- W₂TeO₉ (space group Cmmm): PBE (remark: doubtful) directionally averaged hole effective mass (harmonic mean) 1.531 m_e
- rutile-type ZrO₂: r²SCAN directionally averaged hole effective mass (harmonic mean) 1.944 m_e
- In₃AlN₄ (space group Cm), biaxial ε∥ = +0.75%, (001) plane: TPSS (remark: doubtful: the gap is so narrow that the bands may be inverted) directionally averaged hole effective mass (harmonic mean) 0.118 m_e
- PbZrO₂Se (space group P4/mmm), under 10 GPa: LDA (remark: doubtful) directionally averaged hole effective mass (harmonic mean) 0.109 m_e
- GaBiO₄ (space group P3₁21): r²SCAN (remark: doubtful) directionally averaged hole effective mass (harmonic mean) 4.707 m_e
- Ga₂Al₃Sb₅ (space group Imm2), biaxial ε∥ = -2.25%, (100) plane: rSCAN directionally averaged hole effective mass (harmonic mean) 0.168 m_e
- Y₂CdSe₄ (space group Fd3̄m), under 2 GPa: RPBE directionally averaged hole effective mass (harmonic mean) 0.354 m_e
- ZnAl2SiN4 (space group Pm): PBEsol directionally averaged hole effective mass (harmonic mean) 0.938 m_e